## Cl1 Li1 (space group Immm), neutral chlorine vacancy (V(Cl)), biaxially strained by -2% in the (110) plane, supercell of 32 atoms, lithium-rich
WC results
formation energy: 0.89 eV

## RuIr2Si6 (space group P-3m1), neutral Ru-on-Si antisite (next to 4 Ir), 36-atom cell, from the pure elements
LAK results
remark: doubtful: it includes the strain energy of another functional's geometry
formation energy: 0.66 eV

## C1 N5 Nb1 Ta4 W1 (space group Pm)
PBE results
formation energy: -0.95 eV per atom

## LiBeAs (space group P4/nmm), neutral Li vacancy, 48-atom cell, from the pure elements
PBE results
formation energy: 1.38 eV

## La1 Ni2 Si2 (space group Fmmm)
PBE results
volume: 16.6 Å³ per atom

## Bi1 Cl1 Mn1 S2 (space group C2/m), neutral antisite bismuth on the manganese sublattice (Bi(Mn)) (next to 4 Cl and 2 S), 30-atom supercell, elemental reference states
MACE-MPA-0 (machine-learned potential) results
formation energy: 1.05 eV

## Ir1 Si2 Ti1 (space group Pmc2₁), (010) facet, 4.7 Å thick film
PBE results
calculated band gap: 0.00 eV

## ilmenite-type ZnTiO3 (space group R-3), (0001) surface, 13.8 Å film
PBEsol results
surface energy: 0.64 J/m²